Calculated properties

Within r2SCAN+rVV10, Ba3Ge2N2 in P21/m, monoclinic is found to have a hyperbolic window width ΔE of 0.60 eV, a chroma √(a*² + b*²) of 3, a lightness L* of 64, a red–green coordinate a* of -1, a b* of 3 and a lowest plasma energy E_p over electric-field directions of 0.41 eV.

Within r2SCAN meta-GGA, the (110) surface of LiPrSb in P4/nmm is found to have a surface energy γ of 0.82 J m⁻².